LDA (VWN) gives Pd6GeBi (R-3m) an electronic DOS in a window of about ±0.2 eV centered on the Fermi energy of 0.590 states/eV per atom.
r2SCAN predicts that Sb2TiScO6 (Pmm2) has an electronic DOS in a window of about ±0.2 eV centered on the Fermi energy of 0.223 states/eV per atom, a spin polarization ratio near the Fermi energy of 70.25 % and a max. atomic spin moment ms of 0.494 μ_B.
PBEsol gives KNaTaNbO6 (Pmmm) a heat of formation of -2.75 eV/atom.
PBE predicts that CdZn3Se4 (Pmm2) (+3.6% isotropic strain within the (100) plane) has a hole conductivity effective mass (directional harmonic mean) of 0.172 m0 and an average in-plane stress (tensile positive) of 3.378 GPa.